{"compound": "OH-covered a-InGaZnO4 with 6.9 OH sites per nm²", "system": "reaction OH* + N2H4 → NHNH2* + H2O (surface group's replacement), 1.16 nm² supercell", "method": "r2SCAN+rVV10", "remark": "one patch of a glass that a learned potential made", "highest occupied level of the slab (after the step, with any gaseous product gone, relative to vacuum) [eV]": -5.16, "lowest unoccupied level of the slab (after the step, with any gaseous product gone, relative to vacuum) [eV]": -3.33, "change in the cell's outward dipole (after the step, with any gaseous product gone, from the surface before the step) [e Å]": 0.42}
{"compound": "Al", "space_group": "#225", "system": "suspended (111)-oriented film, 0.46 nm in thickness,, 2-atomic-layer-thick film", "method": "PBEsol on rescaled r2SCAN geometries", "remark": "this method missed its lab check on elements' work functions", "work function [eV]": 4.22}
{"compound": "fully H-covered Si(111) (one terminal H per top Si)", "system": "surface Si atom (bonded to 3 Si, and to Hf of the adsorbate; 0.2 Å above the adsorbate-free surface's top heavy atom) beside the adsorbed product of the step Si-H* + Hf(NEtMe)4 → Si-Hf(NEtMe)3* + HNEtMe, coverage 0.87 × 10¹⁴ cm⁻²", "method": "r2SCAN on r2SCAN+rVV10 geometries", "remark": "the product may have lower forms", "Bader charge of Si (ground state) [e]": -0.12, "Bader charge of Si (with the core hole, counting its charge) [e]": -1.44}
{"compound": "(001)-oriented CuCl2 surface", "system": "reaction Cu* + 2 Cl* + 2 C2H6(g) → Cu vacancy + Cu(C2H5)2(g) + 2 HCl(g) at a top Cu atom (originally bonded to 4 Cl), 1.67 nm² surface cell", "method": "RPBE//r2SCAN+rVV10", "remark": "r2SCAN+rVV10 missed its lab check on which materials etch; a lower magnetic state may exist; its electronic state is in doubt", "overall reaction energy per atom removed [eV]": 4.21}
{"compound": "Ge", "space_group": "#227", "system": "Ge-site As at the (111) ISF, net charge +1, measured from its energy on the bulk site", "method": "r2SCAN (VASP)", "remark": "not checked against measurements", "site energy (0.4 Å from the fault's middle, in hexagonal stacking) [eV]": -0.030, "site energy (2.9 Å from the fault's middle, in hexagonal stacking) [eV]": -0.016, "site energy (3.7 Å from the fault's middle, in cubic stacking) [eV]": -0.012, "site energy (10.3 Å from the fault's middle, in cubic stacking) [eV]": 0.001}
{"compound": "B2 ScRu", "space_group": "Pm-3m", "method": "r²SCAN", "remark": "not checked against measurements", "share of the projected density of states at the Fermi level (Sc s orbitals) [%]": 9, "share of the projected density of states at the Fermi level (Sc p orbitals) [%]": 2, "share of the projected density of states at the Fermi level (Sc d orbitals) [%]": 27, "share of the projected density of states at the Fermi level (Ru s orbitals) [%]": 4, "share of the projected density of states at the Fermi level (Ru p orbitals) [%]": 4, "share of the projected density of states at the Fermi level (Ru d orbitals) [%]": 53}
{"compound": "La-doped wurtzite AlN with La on 8.33% of cation sites", "system": "fully relaxed, one Al44La4N48 SQS, uniform switching through the layered hexagonal (P6_3/mmc) structure", "method": "r2SCAN+rVV10", "mean travel of the anions relative to the cations [Å]": 1.189, "effective charge of an anion over its travel [e]": -2.97}
{"compound": "wurtzite AlN with Ca on 8.33% of the cation sites and Zr on 8.33% of the cation sites", "system": "(0001) film at -3% biaxial strain, one quasi-random Al40Ca4Zr4N48 cell", "method": "r2SCAN+rVV10", "mean Born effective charge of Al (perpendicular to c) [e]": 2.56, "mean Born effective charge of Al (along c) [e]": 2.70, "mean Born effective charge of Ca (perpendicular to c) [e]": 2.22, "mean Born effective charge of Ca (along c) [e]": 2.36, "mean Born effective charge of Zr (perpendicular to c) [e]": 3.93, "mean Born effective charge of Zr (along c) [e]": 4.15}
{"compound": "AlAs", "space_group": "#216", "system": "glide on (111) with slip vector 1/2[1-10], glide set", "method": "r²SCAN", "remark": "not checked against measurements", "unstable stacking fault energy (relaxed only along the normal) [mJ/m²]": 3902, "fraction of the slip at the energy's maximum (relaxed only along the normal)": 0.5, "greatest restoring stress (relaxed only along the normal) [GPa]": 35.86}
{"compound": "bare Mo(110)", "system": "reaction CF3COOH → C2OF3* + O* + H* (in which further bonds part too), 1.12 nm² cell", "method": "RPBE//r2SCAN+rVV10", "remark": "r2SCAN+rVV10 missed its lab check on barriers", "activation barrier (from the adsorbed state) [eV]": 0.64, "transition-state energy (relative to the separated reactants) [eV]": -0.20}
{"compound": "the reaction TiBr4* → TiBr3* + Br* on Si-terminated C54-TiSi2(111) precovered with 8.8 Si per nm²", "system": "1.36 nm² cell", "method": "RPBE//rev-vdW-DF2", "energy of the transition state relative to the gas-phase reactant [eV]": 0.83, "energy of the transition state less that on the clean surface, both relative to the gas [eV]": 0.15}
{"compound": "dissociation of SiFI2* into SiFI* and I* on Si-terminated hexagonal MoSi2(10-11)", "method": "optB88-vdW//rev-vdW-DF2", "remark": "the same calculation in rev-vdW-DF2 missed its lab check; an adsorbate has partly split; the surface itself rearranges", "activation barrier from the adsorbed reactant [eV]": 0.14}
{"compound": "GaN", "system": "Be(Ga), μ_tot(q = 0) = 1 μB, μ_tot(q = -1) = 0 μB", "method": "DD-r2SCAN", "remark": "this level is far from its measurements; such barriers missed their lab check, and real ones can be far lower", "classical capture barrier from the configuration-coordinate curves (electron capture at charge 0) [eV]": 1.54}
{"compound": "the gas-phase dissociative electron attachment e⁻ + SiF2ClBr → SiF2Br⁻ + Cl", "method": "B2GP-PLYP-D3(BJ)//ωB97X-D3(BJ)", "remark": "not checked against measurements", "thermochemical threshold energy at 0 K [eV]": 2.10}
{"compound": "clean RuAl(110)", "system": "C atom (bonded to H, 2 C and Co; one of 6 alike) of intact adsorbed CoCp2, coverage 1.00 × 10¹⁴ cm⁻²", "method": "PBEsol ΔSCF on r2SCAN+rVV10 geometries", "remark": "its lab check passed, but had no case like this; partly dissociated, with a bond stretched by over 18%; at best metastable, as a reacted form is lower", "core-level C 1s binding energy (from the Fermi level, calibrated to one measured line) [eV]": 284.49}
{"compound": "baddeleyite-type HfO2", "system": "Zr(Hf)-V(Hf) associate, in the most stable geometry along its diffusion pathway", "method": "HSE06", "remark": "a rival form or path lies close; not checked against measurements", "relaxation volume (charge -4, Fermi level at the valence band top) [Å³]": 9.9, "relaxation volume (charge -4, Fermi level at the conduction band bottom) [Å³]": 9.6}